Calculated properties

Ba2BiTaO6 (R-3); AM05; relative total energy (Pmm2 phase taken as zero) -114.5 meV/atom